Simulation summary

crystal; symmetry; system; functional; remark; result; experiment
ZnSe(11-20) surface; R3m; 4.0 Å thick film; HSE; -; computed direct gap Eg,dir 3.635 eV; bulk ZnSe (F-43m): band gap = 2.7 eV (bulk)
Zr2O; P-3m1; (11-20) surface, 4.9 Å film; DFT-LDA; -; DOS within ~0.2 eV of EF 0.770 states/eV per atom; -
Mg2Cd3Se5; Cm; Sb substituting for Se (site 1 of 5), 1 in 15; r²SCAN; -; "total magnetization of the cell 1 μ_B; maximum spin magnetic moment on a single atom 0.304 μ_B"; -
IrZn2Ge; P63/mmc; -; GGA-PBEsol; without LO-TO splitting; highest Γ-point phonon frequency 274 cm^-1; -
Pb2TiNbO6; Fm-3m; In_Pb, 1 out of 8; SCAN+rVV10; doubtful: it includes the strain energy of another functional's geometry; ΔE_sub -0.33 eV; -
IrSn2; Fm-3m; Co_Ir, 1 out of 8; r²SCAN; -; "a 6.337 Å; avg. dopant–NN distance (8 neighbors) 2.683 Å; change in average atomic volume -1.177 %"; -
Hf3N(11-20) surface; R-3c; 11.0 Å thick film; DFT-LDA; -; E_vac − EF 3.48 eV; -
Sn2SSe2Te; Imm2; -; r²SCAN; -; lowest zone-center optical phonon frequency (negative if imaginary) 41.38 cm^-1; -
CsH(10-10) surface; P63/mmc; 14.9 Å thick film; SCAN; doubtful: it includes the strain energy of another functional's geometry; surface formation energy 0.19 J/m²; -
Sc5SiTe4(100) surface; I4/m; 9.1 Å thick film; HSE12s; -; computed E_gap 0.00 eV; -
Hf3In4; P4/mbm; Nb_Hf (10-fold site), 1 out of 12; r2SCAN+D3(BJ)-ATM+SOC; -; DOS within ~0.4 eV of EF 0.666 states/eV per atom; -
ScAlN2; C2/m; C substituting for N (site 1 of 4), 1 in 16; HSE; -; "computed largest energy gap near the Fermi level 1.573 eV; computed E_LUMO − E_HOMO 0.000 eV"; -